Simulation summary

Within LDA, the (11-20) surface plane of Li2TiN2 [P-3m1, no. 164] (slab thickness = 4.6 Å) is found to have an ionization energy of 4.01 eV.

The (100) surface of Y5CS5 [C2/m] (5.7 Å film) was studied in r2SCAN, where its work function equals 3.22 eV.

Within MACE-MPA-0 (machine-learned potential), MnAu2Sn6 [Immm, no. 71] (remark: doubtful: it relaxed to a cell whose proportions differ from the given one's by over 8%) is found to have an energy of formation of -0.07 eV/atom.

Within HSE06, Ba2SrFe2SnO9 [P-3m1] is found to have a density of states within about 0.4 eV of the Fermi level of 0.061 states/eV per atom, a spin polarisation near the Fermi level of 86.71 %, a highest zone-centre vibration of the computed cell of 739.3 cm⁻¹ and a largest spin moment on one atom of 3.703 μB.

Within PBEsol, Fe3NiGa12 [Amm2, no. 38] is found to have a mean distance from Fe to its 9 nearest neighbours of 2.432 Å.

Within HSE12s+SOC, the (010) surface plane of GaAl2P2Sb [Cm, no. 8] (slab thickness = 8.0 Å) is found to have an electron affinity of 4.08 eV.

Sr2LaCu9 [C2/m, no. 12] was studied in r2SCAN, where its density of states within about 0.4 eV of the Fermi level equals 0.504 states/eV per atom.

The (110) surface plane of SrCuMnSe3 [Cmcm, no. 63] (slab thickness = 11.2 Å) was studied in HSE06, where its work function equals 4.68 eV.

A (110)-oriented film of CrAl (ca. 11 Å thick) was studied in PBEsol (remark: doubtful), where its density of states within about 0.2 eV of the Fermi level equals 0.801 states/eV per atom, its spin polarisation near the Fermi level equals 1.46 % and its largest spin moment on one atom equals 2.203 μB.

Within r2SCAN, the point defect V_{Cu}[0] in Mg3Y2Cu [R-3m, no. 166] (24 atoms per supercell, pure elements as reference) is found to have a defect formation energy of 1.15 eV.

The point defect Rh_{Ga} (site 2 of 2) in CaGa4O7 [C2/c, no. 15] (1 of 8 replaced) was studied in HISS (remark: doubtful), where its computed widest gap near the Fermi level equals 3.455 eV.

Hf substituting for Al in B2 NiAl [Pm-3m] (12.5% Hf) was studied in HSE06, where its density of states within about 0.4 eV of the Fermi level equals 0.350 states/eV per atom.

Zr6Fe7 [R-3m, no. 166] was studied in EAM (force field) (remark: without LO-TO splitting), where its top optical phonon equals 331 cm-1.

Pt5B2 [C2/c, no. 15] was studied in PBEsol, where its volume equals 13.2 Å³/atom.

Be3ZnTe3S [R3m] was studied in PET-MAD-S 1.6 (machine-learned potential), where its volume equals 21.8 Å³/atom.

Within rev-vdW-DF2, As9Se2S4 [P-1, no. 2] is found to have a density of states within about 0.4 eV of the Fermi level of 0.406 states/eV per atom.

A sheet of InSiTe3 was studied in vdW-DF3-opt2, where its ionization energy equals 5.48 eV.

The (010) surface of AcLaS4 [Cm] (7.7 Å film) was studied in PBEsol, where its computed band gap equals 1.44 eV.

Within PBEsol, Cu3Nb2O8 [P-1, no. 2] (remark: not the ground state) is found to have an energy of formation of -1.67 eV/atom.

Within HSE06, the (110) surface plane of CaAlSi [I4_1md, no. 109] (slab thickness = 13.4 Å) (remark: doubtful: it includes the strain energy of another functional's geometry) is found to have a surface energy of 0.92 J/m2.

Within PBEsol, Sm2CrMoO8 [I-4m2, no. 119] is found to have a net moment of 1.00 μB/atom.

Within PBEsol, Er substituting for In in wolframite-type InVO4 [P2/c] (1 in 4) is found to have a net spin moment of the cell of 3 μB and a largest spin moment on one atom of 2.869 μB.

A neutral Sn-on-Zn antisite (next to 2 Sn and 2 Zn) in Sr2Zn5Sn3 [P4mm] (30-atom cell) was studied in PBEsol, where its density of states within about 0.4 eV of the Fermi level equals 0.267 states/eV per atom.

A (101)-oriented film of Mg5Zr4 (film thickness ca. 8 Å, Miller indices {103} in the underlying tetragonal lattice, Cd substitution at the outermost Mg positions) was studied in PBEsol, where its work function equals 3.93 eV.